{"compound": "Rb2NaMnO4", "space_group": "P21/m", "method": "SCAN+rVV10", "largest local magnetic moment (spin contribution) [μB]": 1.627}